Simulation summary

- Sr2Ag2Sn3 (space group C2/m), 119Sn Mössbauer spectrum: r²SCAN ⟨δ⟩ relative to CaSnO$_{3}$ or SnO$_{2}$ 2.21 mm/s
- LaAu$_{4}$Sn$_{6}$ (space group I$\bar{4}$2m, No. 121), Mössbauer signal from 119Sn nuclei: r²SCAN ⟨δ⟩ relative to CaSnO$_{3}$ or SnO$_{2}$ 2.33 mm/s
- Sr$_{4}$GaSn$_{3}$ (space group Pmm2, No. 25), Mössbauer signal from 119Sn nuclei: r²SCAN ⟨δ⟩ relative to CaSnO$_{3}$ or SnO$_{2}$ 1.95 mm/s
- ZrCuSn$_{2}$ (space group P4/nmm, No. 129), Mössbauer signal from 119Sn nuclei: r²SCAN ⟨δ⟩ relative to CaSnO$_{3}$ or SnO$_{2}$ 1.86 mm/s
- Ca$_{4}$CoSn$_{8}$ (space group Pmm2, No. 25), Mössbauer signal from 119Sn nuclei: r²SCAN ⟨δ⟩ relative to CaSnO$_{3}$ or SnO$_{2}$ 2.26 mm/s
- La$_{2}$MgPt$_{3}$Sn$_{4}$ (space group P$\bar{4}$m2, No. 115), Mössbauer signal from 119Sn nuclei: r²SCAN ⟨δ⟩ relative to CaSnO$_{3}$ or SnO$_{2}$ 1.64 mm/s
- Au$_{3}$Sn$_{5}$Sb (space group P2/m, No. 10), Mössbauer signal from 119Sn nuclei: r²SCAN ⟨δ⟩ relative to CaSnO$_{3}$ or SnO$_{2}$ 2.32 mm/s
- Co$_{2}$Sn$_{3}$Te$_{3}$ (space group R$\bar{3}$, No. 148), Mössbauer signal from 119Sn nuclei: r²SCAN ⟨δ⟩ relative to CaSnO$_{3}$ or SnO$_{2}$ 2.36 mm/s
- MnSn2Se3 (space group Pnma), 119Sn Mössbauer spectrum: r2SCAN+rVV10 ⟨δ⟩ relative to CaSnO$_{3}$ or SnO$_{2}$ 3.63 mm/s
- Remeika phase Pr$_{3}$Co$_{4}$Sn$_{13}$, Mössbauer signal from 119Sn nuclei: r²SCAN ⟨δ⟩ relative to CaSnO$_{3}$ or SnO$_{2}$ 2.17 mm/s
- La$_{2}$Cu$_{4}$AlSn$_{3}$ (space group P$\bar{4}$m2, No. 115), Mössbauer signal from 119Sn nuclei: r²SCAN ⟨δ⟩ relative to CaSnO$_{3}$ or SnO$_{2}$ 1.70 mm/s
- CaZn$_{2}$Sn$_{2}$ (space group P4/nmm, No. 129), Mössbauer signal from 119Sn nuclei: r²SCAN ⟨δ⟩ relative to CaSnO$_{3}$ or SnO$_{2}$ 2.00 mm/s
- Sr$_{6}$Rh$_{2}$Sn (space group Immm, No. 71), Mössbauer signal from 119Sn nuclei: r²SCAN ⟨δ⟩ relative to CaSnO$_{3}$ or SnO$_{2}$ 1.95 mm/s
- Nb12PtSn3 (space group Pmmm), 119Sn Mössbauer spectrum: r²SCAN ⟨δ⟩ relative to CaSnO$_{3}$ or SnO$_{2}$ 1.41 mm/s
- Sr2InSn3 (space group Cm), 119Sn Mössbauer spectrum: r²SCAN ⟨δ⟩ relative to CaSnO$_{3}$ or SnO$_{2}$ 2.27 mm/s
- GaSn$_{4}$ (space group C2/m, No. 12), Mössbauer signal from 119Sn nuclei: r²SCAN ⟨δ⟩ relative to CaSnO$_{3}$ or SnO$_{2}$ 2.76 mm/s
- MgSn$_{2}$Bi (space group P2$_{1}$/m, No. 11), Mössbauer signal from 119Sn nuclei: r2SCAN+rVV10 ⟨δ⟩ relative to CaSnO$_{3}$ or SnO$_{2}$ 2.59 mm/s
- Sr$_{2}$RhSn$_{8}$ (space group P4/mmm, No. 123), Mössbauer signal from 119Sn nuclei: r²SCAN ⟨δ⟩ relative to CaSnO$_{3}$ or SnO$_{2}$ 2.47 mm/s
- Sc4Hf2Sn3N3 (space group C2/c), 119Sn Mössbauer spectrum: r²SCAN ⟨δ⟩ relative to CaSnO$_{3}$ or SnO$_{2}$ 2.07 mm/s
- La$_{3}$AgSn$_{2}$ (space group Pnma, No. 62), Mössbauer signal from 119Sn nuclei: r²SCAN ⟨δ⟩ relative to CaSnO$_{3}$ or SnO$_{2}$ 1.85 mm/s
- La2Mg3Sn4 (space group Cmce), 119Sn Mössbauer spectrum: r²SCAN ⟨δ⟩ relative to CaSnO$_{3}$ or SnO$_{2}$ 2.08 mm/s
- In$_{3}$Ga$_{8}$Sn$_{3}$ (space group Immm, No. 71), Mössbauer signal from 119Sn nuclei: r²SCAN ⟨δ⟩ relative to CaSnO$_{3}$ or SnO$_{2}$ 2.74 mm/s
- Ca$_{7}$Sn$_{6}$ (space group Pnma, No. 62), Mössbauer signal from 119Sn nuclei: r²SCAN ⟨δ⟩ relative to CaSnO$_{3}$ or SnO$_{2}$ 1.98 mm/s
- Na$_{3}$Ag$_{2}$Sn$_{4}$ (space group C2/m, No. 12), Mössbauer signal from 119Sn nuclei: r²SCAN ⟨δ⟩ relative to CaSnO$_{3}$ or SnO$_{2}$ 2.09 mm/s